{"formula": "SrCa2SnO", "sg": "No. 123", "xc": "MACE-MPA-0 (machine-learned potential)", "minimum optical phonon frequency ω_min at the Γ point (imaginary modes negative) [cm⁻¹]": 87.46}
{"formula": "Zn3V2O8", "sg": "P-1", "xc": "HSE", "minimum optical phonon frequency ω_min at the Γ point (imaginary modes negative) [cm⁻¹]": 73.44}
{"formula": "NaBe4As3", "sg": "No. 123", "xc": "GGA-PBEsol", "minimum optical phonon frequency ω_min at the Γ point (imaginary modes negative) [cm⁻¹]": 63.34}
{"formula": "CoBiS", "sg": "No. 31", "case": "(010) biaxial strain, ε = +0.75%", "xc": "r²SCAN", "minimum optical phonon frequency ω_min at the Γ point (imaginary modes negative) [cm⁻¹]": 84.87}
{"formula": "WZnAl2", "sg": "No. 119", "case": "(001) biaxial strain, ε = -1%", "xc": "PET-OMat-S (machine-learned potential)", "minimum optical phonon frequency ω_min at the Γ point (imaginary modes negative) [cm⁻¹]": 133.9}
{"formula": "InGaS2", "sg": "No. 160", "case": "[0001] axis strained uniaxially by +0.5%", "xc": "HSE06+D3(BJ)", "minimum optical phonon frequency ω_min at the Γ point (imaginary modes negative) [cm⁻¹]": 24.72}
{"formula": "In5AlP4As2", "sg": "No. 156", "case": "fixed In5AlP4Sb2 cell", "xc": "r²SCAN", "minimum optical phonon frequency ω_min at the Γ point (imaginary modes negative) [cm⁻¹]": 34.48}
{"formula": "Sr3PbS4", "sg": "No. 47", "xc": "GGA-PBEsol", "minimum optical phonon frequency ω_min at the Γ point (imaginary modes negative) [cm⁻¹]": 49.27, "⟨ε∞⟩": 6.481, "n∞ (orientational average)": 2.546}